Calculated properties

La₂Au in Immm, orthorhombic
functional: BLYP
average volume per atom: 35.6 Å^3/atom